DFT-r2SCAN gives ZrTiO4 (zirconium titanate) (I4_1/a) (remark: doubtful: the cell and its end members may not have kept one structure) a ΔH_mix relative to ZrO2 (P42/nmc) and TiO2 (P42/nmc) of -61.15 meV atom⁻¹.
DFT-PBE predicts that zirconium titanium oxide (Zr3TiO8) (I-42m) (remark: doubtful: it includes the strain energy of another functional's geometry) has a ΔH_mix relative to ZrO2 (P42/nmc) and TiO2 (P42/nmc) of -30.43 meV atom⁻¹.